DFT results

According to r²SCAN+rVV10, CaFe2As2 in I4/mmm has a net magnetization of 0.00 Bohr magnetons per atom.

At the r2SCAN level, URuGe in P-62m shows a net magnetization of 0.00 Bohr magnetons per atom.